Calculated properties

monoclinic hafnium oxide, Liᵢ–Sr_Hf center, spin-polarized, total moment 0 μB at charge state +1 and 1 μB at charge state 0 by HSE06 (remark: one charge is never the lowest (negative U); the host also self-traps holes; such energies were too low in their lab check) => vertical photoionization energy (hole release from charge +1) 5.58 eV